| crystal | symmetry | system | theory | volume per atom [A^3/atom] |
|---|---|---|---|---|
| Zr2N2Se | P63/mmc | at 4 GPa | r²SCAN | 15.0 |